DFT results

Q: What does PBEsol give for CuInSb (space group #129)?
A: The ν_H is 0.394, the longitudinal wave speed c_L in a polycrystal is 3.542 km/s, the polycrystalline transverse sound velocity is 1.481 km/s and the Debye temperature from elastic constants is 178.8 K.

Q: What does PBEsol give for TaRuCu4 (space group #216)?
A: The ν_H is 0.330, the longitudinal wave speed c_L in a polycrystal is 5.345 km/s, the polycrystalline transverse sound velocity is 2.694 km/s and the Debye temperature from elastic constants is 388.6 K.

Q: What does PBEsol give for AgCuZn2 (space group #25)?
A: The ν_H is 0.386, the longitudinal wave speed c_L in a polycrystal is 4.258 km/s, the polycrystalline transverse sound velocity is 1.834 km/s and the Debye temperature from elastic constants is 257.0 K.

Task: estimate the PBEsol result for LiTiRhSi (space group F-43m).
Answer: ν_H 0.268, longitudinal wave speed c_L in a polycrystal 6.942 km/s, polycrystalline transverse sound velocity 3.910 km/s and Debye temperature from elastic constants 552.5 K

Q: What does PBEsol give for magnesium hexafluorogermanate (space group #225)?
A: The ν_H is 0.275, the longitudinal wave speed c_L in a polycrystal is 6.583 km/s, the polycrystalline transverse sound velocity is 3.665 km/s and the Debye temperature from elastic constants is 509.3 K.

Q: What does PBEsol give for WVSiN (space group #25)?
A: The ν_H is 0.325, the longitudinal wave speed c_L in a polycrystal is 6.336 km/s, the polycrystalline transverse sound velocity is 3.230 km/s and the Debye temperature from elastic constants is 471.0 K.

Task: estimate the PBEsol result for rock-salt strontium sulfide (space group #225).
Answer: ν_H 0.233, longitudinal wave speed c_L in a polycrystal 5.168 km/s, polycrystalline transverse sound velocity 3.050 km/s and Debye temperature from elastic constants 336.6 K

Q: What does PBEsol give for ZrV4W (space group F-43m)?
A: The ν_H is 0.430, the longitudinal wave speed c_L in a polycrystal is 5.152 km/s, the polycrystalline transverse sound velocity is 1.806 km/s and the Debye temperature from elastic constants is 248.7 K.

Task: estimate the r2SCAN result for magnesium telluride (space group #225).
Answer: ν_H 0.224, longitudinal wave speed c_L in a polycrystal 4.475 km/s, polycrystalline transverse sound velocity 2.669 km/s and Debye temperature from elastic constants 295.9 K

Task: estimate the PBEsol result for Ti6PdSn (space group #200).
Answer: ν_H 0.312, longitudinal wave speed c_L in a polycrystal 5.718 km/s, polycrystalline transverse sound velocity 2.990 km/s and Debye temperature from elastic constants 392.1 K

Task: estimate the PBEsol result for Co2Pd5Pt (space group I4/mmm).
Answer: ν_H 0.325, longitudinal wave speed c_L in a polycrystal 5.076 km/s, polycrystalline transverse sound velocity 2.586 km/s and Debye temperature from elastic constants 359.9 K

Q: What does PBEsol give for Li2CuPS4 (space group I-4) (remark: doubtful: two programs disagree under PBEsol)?
A: The ν_H is 0.323, the polycrystalline transverse sound velocity is 2.687 km/s and the Debye temperature from elastic constants is 340.4 K.

Task: estimate the HSE06 result for MgHfCoGa (space group #216).
Answer: ν_H 0.328, longitudinal wave speed c_L in a polycrystal 4.590 km/s, polycrystalline transverse sound velocity 2.321 km/s and Debye temperature from elastic constants 309.4 K

Q: What does HSE06 give for La3AlS (space group Pm-3m)?
A: The ν_H is 0.272, the longitudinal wave speed c_L in a polycrystal is 4.486 km/s, the polycrystalline transverse sound velocity is 2.511 km/s and the Debye temperature from elastic constants is 260.0 K.

Q: What does PBEsol give for CsBeAs (space group P4/nmm) (remark: doubtful: two programs disagree under PBEsol)?
A: The ν_H is 0.105.

Q: What does HSE06 give for magnesium hexafluorosilicate (space group #225)?
A: The ν_H is 0.266, the longitudinal wave speed c_L in a polycrystal is 7.632 km/s, the polycrystalline transverse sound velocity is 4.307 km/s and the Debye temperature from elastic constants is 617.8 K.

Task: estimate the HSE06 result for La3YO (space group #221).
Answer: ν_H 0.277, longitudinal wave speed c_L in a polycrystal 3.815 km/s, polycrystalline transverse sound velocity 2.120 km/s and Debye temperature from elastic constants 231.4 K

Q: What does LDA give for zirconium disulfide (space group #227)?
A: The ν_H is 0.233, the longitudinal wave speed c_L in a polycrystal is 4.611 km/s, the polycrystalline transverse sound velocity is 2.721 km/s and the Debye temperature from elastic constants is 320.2 K.

Q: What does LDA give for Ir3In (space group #221)?
A: The ν_H is 0.344, the longitudinal wave speed c_L in a polycrystal is 4.747 km/s, the polycrystalline transverse sound velocity is 2.316 km/s and the Debye temperature from elastic constants is 313.6 K.

Q: What does PBEsol give for LaYCu2 (space group Amm2)?
A: The ν_H is 0.381, the longitudinal wave speed c_L in a polycrystal is 3.560 km/s, the polycrystalline transverse sound velocity is 1.561 km/s and the Debye temperature from elastic constants is 186.5 K.

Task: estimate the PBEsol result for half-Heusler TaPtGa.
Answer: ν_H 0.329, longitudinal wave speed c_L in a polycrystal 4.635 km/s, polycrystalline transverse sound velocity 2.342 km/s and Debye temperature from elastic constants 298.8 K

Task: estimate the PBEsol result for Fe5NiGa2 (space group #139).
Answer: ν_H 0.354, longitudinal wave speed c_L in a polycrystal 5.573 km/s, polycrystalline transverse sound velocity 2.648 km/s and Debye temperature from elastic constants 392.4 K

Task: estimate the HISS result for Rb2CaMgF6 (space group #225).
Answer: ν_H 0.257, longitudinal wave speed c_L in a polycrystal 5.427 km/s, polycrystalline transverse sound velocity 3.106 km/s and Debye temperature from elastic constants 413.4 K

Q: What does PET-OMAD-S (machine-learned potential) give for InPd (space group Pm-3m)?
A: The ν_H is 0.371, the longitudinal wave speed c_L in a polycrystal is 4.029 km/s, the polycrystalline transverse sound velocity is 1.825 km/s and the Debye temperature from elastic constants is 237.6 K.

Task: estimate the PBEsol result for LiNbOsPb (space group F-43m).
Answer: ν_H 0.344, longitudinal wave speed c_L in a polycrystal 4.385 km/s, polycrystalline transverse sound velocity 2.140 km/s and Debye temperature from elastic constants 282.8 K

Task: estimate the SOGGA result for Ba2LaAsO6 (space group #225).
Answer: ν_H 0.307, longitudinal wave speed c_L in a polycrystal 5.822 km/s, polycrystalline transverse sound velocity 3.074 km/s and Debye temperature from elastic constants 418.9 K

Task: estimate the SevenNet-l3i5 (machine-learned potential) result for ZrMn4Cu (space group F-43m).
Answer: ν_H 0.365, longitudinal wave speed c_L in a polycrystal 5.816 km/s, polycrystalline transverse sound velocity 2.685 km/s and Debye temperature from elastic constants 387.4 K

Task: estimate the PBEsol result for MoNi3 (space group Pmmm).
Answer: ν_H 0.324, longitudinal wave speed c_L in a polycrystal 6.250 km/s, polycrystalline transverse sound velocity 3.191 km/s and Debye temperature from elastic constants 470.9 K

Q: What does vdW-DF-cx give for Ba2AuCu (space group #225)?
A: The ν_H is 0.290, the longitudinal wave speed c_L in a polycrystal is 2.977 km/s, the polycrystalline transverse sound velocity is 1.617 km/s and the Debye temperature from elastic constants is 174.3 K.

Task: estimate the LDA result for MgHfIrTl (space group #216).
Answer: ν_H 0.409

Task: estimate the LDA result for beryllium telluride (space group #216).
Answer: ν_H 0.225, longitudinal wave speed c_L in a polycrystal 4.817 km/s, polycrystalline transverse sound velocity 2.869 km/s and Debye temperature from elastic constants 340.4 K

Q: What does PBEsol give for LaYCuGe (space group #38)?
A: The ν_H is 0.296, the longitudinal wave speed c_L in a polycrystal is 4.074 km/s, the polycrystalline transverse sound velocity is 2.192 km/s and the Debye temperature from elastic constants is 254.3 K.